First-principles data

Q: What does PBEsol give for vacancy-assisted diffusion of substitutional chromium on ruthenium sites in hcp ruthenium (path: the lowest for long-range travel) (remark: a rival form or path lies close; this method missed its lab check)?
A: The migration barrier at a hydrostatic volume change of -1.5% is 2.124 eV, the migration barrier at a hydrostatic volume change of +1.5% is 1.990 eV, the migration barrier at -2% biaxial strain in the (001) plane is 2.167 eV, the migration barrier at +2% biaxial strain in the (001) plane is 1.896 eV, the migration barrier at -1% strain under uniaxial stress along [100] in the most favourable orientation is 2.034 eV and the migration barrier at +1% strain under uniaxial stress along [100] in the most favourable orientation is 1.995 eV.